Computed values

We ran DFT (PBEsol) on a 4-atom Bi cluster on Rh(111) (lowest heaped or upright form) and found that its shortest Bi-Bi distance in the cluster is 3.07 Å, its nearest-neighbor distance to a surface Rh atom is 2.62 Å, its cluster charge by Bader (QTAIM) partitioning is 1.13 e, its Hirshfeld net spin population N↑ − N↓ of the cluster is 0.0 μ_B and its energy to detach the cluster from the support with its shape held frozen (positive if bound) is 6.73 eV.

When 3-atom bismuth cluster on the (111) surface of platinum (most stable flat-lying geometry) is calculated with r2SCAN+rVV10 (remark: the program warned about an electronic state), the shortest Bi-Bi distance in the cluster is 3.40 Å, the nearest-neighbor distance to a surface Pt atom is 2.62 Å, the cluster charge by Bader (QTAIM) partitioning is 1.95 e, the Hirshfeld net spin population N↑ − N↓ of the cluster is 0.0 μ_B and the energy to detach the cluster from the support with its shape held frozen (positive if bound) is 10.92 eV.

We ran r2SCAN+rVV10 on Bi_4/β-Si3N4(10-10) with surface NH2 and NH densities of 4.5 and 4.5 nm⁻², respectively (lowest-energy 3D or upright configuration) and found that its shortest Bi-Bi distance in the cluster is 2.97 Å, its nearest-neighbor distance to a surface H atom is 3.08 Å, its cluster charge by Bader (QTAIM) partitioning is 0.08 e, its Hirshfeld net spin population N↑ − N↓ of the cluster is 0.0 μ_B and its energy to detach the cluster from the support with its shape held frozen (positive if bound) is 0.82 eV.